{"compound": "Ti₄BiN₂S", "space_group": "P-6m2, hexagonal", "system": "(11-20) face, film thickness 8.0 Å", "method": "BEEF-vdW", "density of electronic states g(E) within roughly 0.2 eV on either side of the Fermi level [states/eV per atom]": 0.692}
{"compound": "LaTiAlGe₂", "space_group": "I-4m2, tetragonal", "system": "(100) face, film thickness 10.2 Å", "method": "mBEEF", "density of electronic states g(E) within roughly 0.2 eV on either side of the Fermi level [states/eV per atom]": 0.751}
{"compound": "AgSn₂Bi", "space_group": "Cmcm, orthorhombic", "system": "(001) face, film thickness 8.5 Å", "method": "r²SCAN", "density of electronic states g(E) within roughly 0.2 eV on either side of the Fermi level [states/eV per atom]": 0.470}
{"compound": "Nb₂Te₃", "space_group": "C2/m, monoclinic", "system": "(100) face, film thickness 12.4 Å", "method": "optB88-vdW", "density of electronic states g(E) within roughly 0.2 eV on either side of the Fermi level [states/eV per atom]": 0.497}